First-principles data

wurtzite AlN (P63mc), Ga on Al's site next to a vacancy of Al, charge 0, spin 3/2, about Cs symmetry, nucleus: Al with 4 N at 1.86 to 1.89 Å, 1.86 Å from the atom with the most spin, mean of 2 alike, the lower in isotropic coupling's size of 2 such
functional: DD-PBE0 on HSE06 geometries
²⁷Al C$_Q$: -2.74 MHz
atomic spin population (Voronoi partitioning): 0.000 electrons